Calculations on the (110) surface of YScIn2N4 (space group P4mm, No. 99) (film thickness 4.7 Å) with PBEsol yield an E_vac − E_CBM of 3.24 eV.

Calculations on the (0001) surface of C40 chromium disilicide (film thickness 12.6 Å) with HSE06 yield an E_vac − E_CBM of 3.80 eV.

Calculations on the (11-20) surface of ordered Cd0.75Zn0.25S (space group R3m, No. 160) (film thickness 6.0 Å) with HISS yield an E_vac − E_CBM of 3.55 eV.

With PBEsol, we obtain for a thin (101)-oriented layer of Ca3W2N6 (ca. 8 Å thick, in the ordered crystal's own setting, outermost N sites occupied by P) an E_vac − E_CBM of 4.36 eV.

With vdW-DF-cx, we obtain for the (110) surface of Ag2PdSnF8 (space group P-1, No. 2) (film thickness 11.2 Å) an E_vac − E_CBM of 5.61 eV.

Calculations on the (100) surface of ordered Mg0.5Hg0.5Te (space group Pmn21, No. 31) (film thickness 4.6 Å) with WC yield an E_vac − E_CBM of 3.18 eV.

With HSE03, we obtain for an atomically thin sheet of ZrGeSSe3 (space group Cmc21, No. 36) (N = 2 layers) an E_vac − E_CBM of 3.98 eV.

Calculations on the (010) surface of lithium azide (LiN3) (space group C2/m, No. 12) (film thickness 6.6 Å) with TASK yield an E_vac − E_CBM of 0.78 eV.

Calculations on the (010) surface of Sr2Ag2ZrS5 (space group C2/m, No. 12) (film thickness 7.7 Å) with HISS yield an E_vac − E_CBM of 3.08 eV.

Calculations on the (010) surface of AgZnGaSe3 (space group Cm, No. 8) (film thickness 6.0 Å) with PBEsol yield an E_vac − E_CBM of 4.23 eV.

With r2SCAN, we obtain for the (0001) surface of MgNiO3 (space group R-3, No. 148) (film thickness 4.5 Å) an E_vac − E_CBM of 2.83 eV.

With BEEF-vdW, we obtain for a neutral vacancy on the F sublattice (V_F) (next to 1 Ni) in a sheet of NiBi2F8 (periodic cell with 33 atoms) (remark: doubtful) an E_vac − E_CBM of 5.78 eV.

Calculations on the (10-11) surface of SrPtO3 (space group R-3, No. 148) (film thickness 9.2 Å) with r²SCAN+rVV10 yield an E_vac − E_CBM of 4.76 eV.

With HISS, we obtain for S substituting for Se (S_Se) in a sheet of SbSeCl (substituted fraction x = 1/10) an E_vac − E_CBM of 4.53 eV.

With PBEsol, we obtain for the (100) surface of Tl2HgSnTe4 (space group I-42m, No. 121) (film thickness 12.6 Å) an E_vac − E_CBM of 4.68 eV.

With HSE06, we obtain for the (100) surface of CaMgGe (space group Pnma, No. 62) (film thickness 14.8 Å) an E_vac − E_CBM of 1.77 eV.

Calculations on an atomically thin sheet of Bi5SbSe3Te6 (space group Cm, No. 8) (layer count 1) with HSE12 (remark: doubtful) yield an E_vac − E_CBM of 4.55 eV.

Calculations on the (010) surface of Ba2AlSiP (space group P21/m, No. 11) (film thickness 4.3 Å) with optPBE-vdW yield an E_vac − E_CBM of 2.17 eV.

With r2SCAN, we obtain for the (010) surface of Y2BiSbO8 (space group Cmmm, No. 65) (film thickness 7.2 Å) an E_vac − E_CBM of 6.28 eV.

Calculations on the (110) surface of Al2SiTe (space group I-42d, No. 122) (film thickness 14.7 Å) with r²SCAN+SOC yield an E_vac − E_CBM of 4.40 eV.

With PBEsol, we obtain for the (11-20) surface of Sn2Ge3SeTe4 (space group R3m, No. 160) (film thickness 6.4 Å) an E_vac − E_CBM of 4.28 eV.

With vdW-DF3-opt1, we obtain for the (11-20) surface of Hf2TiSiC4 (space group P3m1, No. 156) (film thickness 5.1 Å) an E_vac − E_CBM of 3.11 eV.

With r2SCAN, we obtain for the (11-20) surface of Ba2AuCuAs2 (space group P-6m2, No. 187) (film thickness 4.4 Å) an E_vac − E_CBM of 2.08 eV.

Calculations on an atomically thin sheet of Sn2NiF6 with r²SCAN+rVV10 yield an E_vac − E_CBM of 3.98 eV.

Calculations on the (100) surface of Li2SnO3 (space group Cmc21) (10.1 Å film) with PBEsol yield an E_vac − E_CBM of 3.87 eV.

Calculations on the (101) surface of scheelite calcium tungstate (film thickness 9.5 Å) with WC yield an E_vac − E_CBM of 1.94 eV.

With HISS, we obtain for the (11-20) surface of SrNiTeO6 (space group P312) (7.5 Å film) (remark: doubtful: the cells may be in different spin or electronic states, so their differences needn't come from the stated change) an E_vac − E_CBM of 5.39 eV.

Calculations on a neutral vacancy on the O sublattice (V_O) in a sheet of CuAsO2 (periodic cell with 32 atoms) with TM (remark: doubtful) yield an E_vac − E_CBM of 2.72 eV.

Calculations on an atomically thin sheet of PtSSe (space group Pm, No. 6) (N = 2 layers) with PBEsol yield an E_vac − E_CBM of 4.67 eV.

Calculations on the (100) surface of rhodium(III) oxide(II) (film thickness 14.5 Å) with SCAN+rVV10 yield an E_vac − E_CBM of 3.91 eV.

Calculations on the (001) surface of ZnAs2 (zinc diarsenide) (space group P43212, No. 96) (film thickness 9.7 Å) with r2SCAN yield an E_vac − E_CBM of 3.58 eV.

Calculations on the (001) surface of KLiO (space group Cmce, No. 64) (film thickness 6.4 Å) with PBEsol yield an E_vac − E_CBM of 1.81 eV.